When SmRhIn2 in Cmcm is calculated with DFT-r2SCAN, the calculated density is 9.06 g cm⁻³, the ΔE vs. competing phases is -16 meV per atom and the electronic density of states at the Fermi level N(EF) is 0.53 per eV per atom. When KGaTe2 in I4/mcm is calculated with r2SCAN+rVV10, the calculated density is 4.80 g cm⁻³, the ΔE vs. competing phases is -54 meV per atom and the atomization energy per atom is 3.08 eV/atom. When Li2Cu3Ge in R-3m is calculated with r2SCAN+rVV10, the calculated density is 5.63 g cm⁻³, the ΔE vs. competing phases is 63 meV per atom, the atomization energy per atom is 3.44 eV/atom and the electronic density of states at the Fermi level N(EF) is 0.34 per eV per atom. When LaNi2Ga5 in Immm is calculated with DFT-r2SCAN, the calculated density is 7.47 g cm⁻³, the ΔE vs. competing phases is 7 meV per atom, the atomization energy per atom is 4.00 eV/atom and the electronic density of states at the Fermi level N(EF) is 0.32 per eV per atom. When Sc5SnTe5 in C2/m is calculated with r2SCAN+rVV10, the calculated density is 5.44 g cm⁻³, the ΔE vs. competing phases is 20 meV per atom, the atomization energy per atom is 4.64 eV/atom and the electronic density of states at the Fermi level N(EF) is 0.27 per eV per atom. When La7Ir5 in C2/m is calculated with r2SCAN+rVV10, the calculated density is 9.74 g cm⁻³, the ΔE vs. competing phases is 26 meV per atom, the atomization energy per atom is 6.32 eV/atom and the electronic density of states at the Fermi level N(EF) is 0.59 per eV per atom. When LaZrPt in P4/nmm is calculated with DFT-r2SCAN, the calculated density is 9.08 g cm⁻³, the ΔE vs. competing phases is -38 meV per atom, the atomization energy per atom is 6.00 eV/atom and the electronic density of states at the Fermi level N(EF) is 0.78 per eV per atom. We ran r2SCAN+rVV10 on Pb2ZnO2Cl2 in C2/m and found that its calculated density is 7.00 g cm⁻³, its ΔE vs. competing phases is 6 meV per atom and its atomization energy per atom is 3.81 eV/atom. We ran DFT-r2SCAN on Y4Ti3GeO14 in R-3m and found that its calculated density is 5.20 g cm⁻³, its ΔE vs. competing phases is 6 meV per atom and its atomization energy per atom is 6.82 eV/atom. We ran r2SCAN+rVV10 on Pb4(CO3)I6·H2O in P21/m and found that its calculated density is 6.58 g cm⁻³, its ΔE vs. competing phases is 23 meV per atom and its atomization energy per atom is 3.65 eV/atom. When chalcopyrite CuInTe2 (NSP calculation) is calculated with r2SCAN+rVV10, the calculated density is 6.04 g cm⁻³ and the atomization energy per atom is 3.28 eV/atom. In experiments on CuInTe2 (I-42d), the cohesive energy is 2.78 eV per atom (mass spectrometry). In experiments on CuInTe2 (chalcopyrite, I-42d), the density is 6.1 g/cm³. When Ti3Ta2MoB4 in P2/m is calculated with DFT-r2SCAN, the calculated density is 9.02 g cm⁻³, the ΔE vs. competing phases is 28 meV per atom, the atomization energy per atom is 6.74 eV/atom and the electronic density of states at the Fermi level N(EF) is 0.51 per eV per atom. When KGe2VO6 in C2/c is calculated with r2SCAN+U, the calculated density is 4.40 g cm⁻³ and the ΔE vs. competing phases is 30 meV per atom. When ZnIn2TeS3 in Pm is calculated with r2SCAN+rVV10, the calculated density is 4.87 g cm⁻³, the ΔE vs. competing phases is 69 meV per atom and the atomization energy per atom is 3.36 eV/atom. We ran r2SCAN+rVV10 on BaGe2P2 in P42mc and found that its calculated density is 4.66 g cm⁻³, its ΔE vs. competing phases is -21 meV per atom and its atomization energy per atom is 4.13 eV/atom. In the lab, it shows a density of 4.6 g/cm³ (single crystal, measured density). When ZnIn2SnN4 in Pmn21 is calculated with DFT-r2SCAN, the calculated density is 6.71 g cm⁻³, the ΔE vs. competing phases is 6 meV per atom and the atomization energy per atom is 3.66 eV/atom.